Computed values

We ran HSE06 on r2SCAN geometries on an O atom (neighbours Ga at 1.88 Å (which has 4 O), In at 2.03 Å (5 O), In at 2.11 Å (3 O); 3.15 Å from the defect) at an O vacancy (charge 0; the missing O was bonded to 1 In and 2 Ga; nearest metals In at 1.6 Å, Ga at 1.6 Å, Ga at 2.5 Å, Ga at 3.3 Å and Ga at 3.6 Å) in low-density non-crystalline InGaZnO$_{4}$ (mass density 4.75 g/cm³) (remark: such values missed their lab check; a learned potential made the glass; includes a lasting rearrangement of the glass) and found that its ¹⁷O QCC (C_Q) is 5.15 MHz and its quadrupole asymmetry parameter η is 0.41.
We ran DFT-r2SCAN on an O atom (bonded to 2 In, 1 Ga and 1 Zn; 3.30 Å from the defect) at an O vacancy holding one H (charge +1; as H on metal; the missing O was bonded to 3 In; nearest metals In at 2.0 Å, In at 2.2 Å, In at 2.2 Å, Ga at 3.0 Å and Zn at 3.1 Å) in amorphous In-Ga-Zn-O (In:Ga:Zn = 4:2:3) (remark: such values missed their lab check; a learned potential made the glass) and found that its ¹⁷O QCC (C_Q) is -2.68 MHz and its quadrupole asymmetry parameter η is 0.56.